[r2SCAN, averaged at 300 K, over all directions] orthorhombic Al2BiLaO6 (Cmc21, orthorhombic): ⟨m_h*⟩ = 1.73 m0